DFT results

P42/nmc tetragonal ZrO2 containing 6.25% barium and 12.5% niobium on the metal sites, fully relaxed Zr26Nb4Ba2O64 supercell, one special quasi-random structure; r2SCAN+rVV10 (remark: the tetragonal cell is distorted, and is tetragonal only on average); mean atomic charge of Nb from Bader analysis 2.84 e; mean atomic charge of Zr from Bader analysis 2.69 e; mean atomic charge of Ba from Bader analysis 1.56 e; mean atomic charge of O from Bader analysis -1.32 e
monoclinic P21/c HfO2 co-doped with Ca (6.25%) and Nb (12.5%) on the cation sublattice, fully relaxed Hf26Nb4Ca2O64 supercell, one special quasi-random structure; r2SCAN+rVV10; mean atomic charge of Nb from Bader analysis 2.87 e; mean atomic charge of Hf from Bader analysis 2.72 e; mean atomic charge of Ca from Bader analysis 1.58 e; mean atomic charge of O from Bader analysis -1.33 e